Calculated properties

At the DFT (r2SCAN) level, BaCu4O4 (No. 125) shows a volume dependence of the magnetic moment, ∂ln m/∂ln V of 0.02 and a bulk modulus of elasticity of 58.8 GPa.
At the DFT (r2SCAN) level, Y4Zn2S (C2/m) shows a volume dependence of the magnetic moment, ∂ln m/∂ln V of 0.55 and a bulk modulus of elasticity of 64.4 GPa.
According to DFT (r2SCAN), CrPtGa (No. 8) has a volume dependence of the magnetic moment, ∂ln m/∂ln V of 0.74 and a bulk modulus of elasticity of 146 GPa.
According to DFT (r2SCAN), ScMnCo4 (No. 216) has a volume dependence of the magnetic moment, ∂ln m/∂ln V of 0.66 and a bulk modulus of elasticity of 152 GPa.